First-principles data

F/Si(100)-(2×1) with F-Si-Si-F dimers, etch step (*Si)2(*SiF)SiF + F2(g) → (*Si)(*SiF)SiF2 + *SiF (F2 breaking the Si-Si back bond; biaxially strained by +2%), A_cell = 1.23 nm² / r2SCAN+rVV10 / length of the new Si-F bond in the product (shorter of two): 1.58 Å / length of the new Si-F bond in the product (longer of two): 1.63 Å
a-SiO2 with 4.1 OH/nm², etch step (*O)3Si(OH) + HF(g) + H2O(g) → (*O)3SiF + H2O(g) + H2O(g) (HF replacing OH, with H2O as the proton's relay), Si site with initial Si–O bond lengths of 1.60, 1.63, 1.64 and 1.64 Å, cell area 1.45 nm² / r2SCAN+rVV10 (remark: one patch of a glass that a learned potential made; one site of one small amorphous model; the surface is metastable, as it has a lower form) / length of the new Si-F bond in the product: 1.58 Å
β-Si3N4(0001) at surface densities of 6.0 Cl nm⁻² and 6.0 NH nm⁻², etch step (*N)2(*NH)SiCl + HF(g) + HF(g) → (*N)2(*NH)SiF + HCl(g) + HF(g) (HF replacing Cl, with a second HF as the proton's relay), A_cell = 1.50 nm² / r2SCAN+rVV10 / length of the new Si-F bond in the product: 1.60 Å
Si0.5Ge0.5(100)-(2×1), with one H on each dimer atom, etch step (*Ge)2(*GeH)SiF + HF(g) → (*Ge)(*GeH)SiF2 + *GeH (HF breaking the Si-Ge back bond), at the Si that starts bonded to F at 1.61, Ge at 2.38, Ge at 2.39 and Ge at 2.45 Å, whose 2.39 Å bond breaks, 1.22 nm² cell / r2SCAN+rVV10 (remark: one random arrangement of the alloy) / length of the new Si-F bond in the product: 1.60 Å / length of the new Ge-H bond in the product: 1.54 Å